HISS run on Hf2Mo3Ge4 (space group P21/c), (010) surface, 10.2 Å film finished: work function φ = 3.8 eV
DFT-LDA run on rhombohedral Au4 Ga2 In1 (space group R3̄m, No. 166), (101̄1) surface, 3.6 Å thick layer finished: work function φ = 4.6 eV